Calculated properties

Boltzmann equation in r²SCAN+U+rVV10 predicts that ilmenite-type TiSnO3 (R-3) has a proportion of κ_lat due to intermode phonon tunnelling at 300 K (Boltzmann transport, r²SCAN+U) of 2.72 %, a r2SCAN+U BTE mode-averaged phonon linewidth normalized by frequency at 300 K of 2.76 % and an average lattice thermal conductivity at 300 K from the Boltzmann transport equation with r2SCAN+U of 11.84 W/mK.

Boltzmann equation in r²SCAN+U gives Mg2Mn3O8 (P63mc) a proportion of κ_lat due to intermode phonon tunnelling at 300 K (Boltzmann transport, r²SCAN+U) of 2.21 % and an average frequency-normalised phonon broadening at 300 K at the r2SCAN+U level of 0.8 %.

Boltzmann equation in r²SCAN+U gives orthorhombic Fe1 Ga1 Mn1 O4 (No. 74) a proportion of κ_lat due to intermode phonon tunnelling at 300 K (Boltzmann transport, r²SCAN+U) of 2.89 % and an average frequency-normalised phonon broadening at 300 K at the r2SCAN+U level of 2.0 %.

Boltzmann equation in r²SCAN+U predicts that rhombohedral F6 Mg1 Ni1 (No. 148) has a proportion of κ_lat due to intermode phonon tunnelling at 300 K (Boltzmann transport, r²SCAN+U) of 3.27 %, a r2SCAN+U Boltzmann-transport phonon thermal conductivity anisotropy factor (highest/lowest direction) at T = 300 K of 1.32, a smallest principal value of the lattice thermal conductivity tensor at 300 K from the Boltzmann transport equation with r²SCAN+U of 9.23 W/mK, a r2SCAN+U BTE mode-averaged phonon linewidth normalized by frequency at 300 K of 1.83 % and a κl,avg at T = 300 K from r²SCAN+U of 10.23 W/mK.

Boltzmann equation in r²SCAN+U gives MnTaO4 (P-1) a proportion of κ_lat due to intermode phonon tunnelling at 300 K (Boltzmann transport, r²SCAN+U) of 4.30 % and an average frequency-normalised phonon broadening at 300 K at the r2SCAN+U level of 1.6 %.

Boltzmann equation in r²SCAN+U gives majindeite (Mg2Mo3O8) a proportion of κ_lat due to intermode phonon tunnelling at 300 K (Boltzmann transport, r²SCAN+U) of 2.00 %, a r2SCAN+U Boltzmann-transport phonon thermal conductivity anisotropy factor (highest/lowest direction) at T = 300 K of 1.87, a smallest principal value of the lattice thermal conductivity tensor at 300 K from the Boltzmann transport equation with r²SCAN+U of 12.07 W/mK, a r2SCAN+U BTE mode-averaged phonon linewidth normalized by frequency at 300 K of 0.80 % and an average lattice thermal conductivity at 300 K from the Boltzmann transport equation with r2SCAN+U of 19.11 W/mK.

Boltzmann equation in r²SCAN+U gives monoclinic O3 Si1 V1 (No. 15) a proportion of κ_lat due to intermode phonon tunnelling at 300 K (Boltzmann transport, r²SCAN+U) of 1.84 % and an average frequency-normalised phonon broadening at 300 K at the r2SCAN+U level of 0.7 %.

Boltzmann equation in r²SCAN+U gives marokite (CaMn2O4) a proportion of κ_lat due to intermode phonon tunnelling at 300 K (Boltzmann transport, r²SCAN+U) of 9.41 % and a r2SCAN+U BTE mode-averaged phonon linewidth normalized by frequency at 300 K of 1.90 %.

Boltzmann equation in r²SCAN+U predicts that tetragonal Bi2 Ni1 O6 (No. 136) has a proportion of κ_lat due to intermode phonon tunnelling at 300 K (Boltzmann transport, r²SCAN+U) of 2.53 % and a r2SCAN+U BTE mode-averaged phonon linewidth normalized by frequency at 300 K of 1.35 %.

Boltzmann equation in r²SCAN+U predicts that Zn2WO4 (C2/c) has a proportion of κ_lat due to intermode phonon tunnelling at 300 K (Boltzmann transport, r²SCAN+U) of 21.95 %, a r2SCAN+U Boltzmann-transport phonon thermal conductivity anisotropy factor (highest/lowest direction) at T = 300 K of 2.48, a smallest principal value of the lattice thermal conductivity tensor at 300 K from the Boltzmann transport equation with r²SCAN+U of 0.93 W/mK, a r2SCAN+U BTE mode-averaged phonon linewidth normalized by frequency at 300 K of 7.45 % and an average lattice thermal conductivity at 300 K from the Boltzmann transport equation with r2SCAN+U of 1.66 W/mK.

Boltzmann equation in r²SCAN+U predicts that tetragonal Cr2 O6 Te1 (No. 136) has a proportion of κ_lat due to intermode phonon tunnelling at 300 K (Boltzmann transport, r²SCAN+U) of 1.00 % and a r2SCAN+U BTE mode-averaged phonon linewidth normalized by frequency at 300 K of 0.50 %.

Boltzmann equation in r²SCAN+U predicts that orthorhombic In1 Mo1 O4 (No. 65) has a proportion of κ_lat due to intermode phonon tunnelling at 300 K (Boltzmann transport, r²SCAN+U) of 2.35 % and an average frequency-normalised phonon broadening at 300 K at the r2SCAN+U level of 2.3 %.